First-principles data

Ni8Al2Sb in C2/m by r²SCAN → imaginary part of the interband dielectric function at 3 eV 8.7, imaginary part of the interband dielectric function at 5 eV 9.6